Crystal	Symmetry	Method	E_mix (ref. LaZn2In and LaZn2Ga, both Pmma) [meV per atom]
La2Zn4InGa	Pmm2	SevenNet-0 (machine-learned potential)	5.120